Computed values

[HISS] Ga replacing Al near the interface of an amorphous Al₂O₃ layer on amorphous InGa₃Zn₂O₈, 6-coordinated site (all O) in amorphous Al₂O₃, 5.1 Å away from interface 1 (remark: one site in one model; the same calculation in HSE06 missed its lab check): transition level above valence band of amorphous InGa3Zn2O8 (+1/0) = 1.49 eV
[HISS] substitutional carbon (C_O) with additional hydrogen near the a-HfO₂/a-InGa₃Zn₂O₈ heterointerface, 0.1 Å deep in a-HfO₂, measured from interface 1 (remark: one site in one model; one charge is only metastable; the glass itself may hold the carrier; the passivant doesn't stay bonded at the defect; includes a wider rearrangement of the stack; its depth differs with its charge; the same calculation in HSE06 missed its lab check): transition level above valence band of amorphous InGa3Zn2O8 (+3/+2) = 3.91 eV